1. SiO2(101) surface (α-cristobalite) bearing 4.9 OH/nm² as single silanols, reaction O-Cu(acac)* + H2O → O-Cu(OH)* + Hacac (co-reactant's ligand exchange; following O-H* + Cu(acac)2 → O-Cu(acac)* + Hacac; the grafted Cu is bonded to one O of the surface), 1.63 nm² surface cell: r2SCAN+rVV10 (remark: the saddle may be that of another motion) net Bader charge of the reacting Cu atom at the saddle point 1.22 e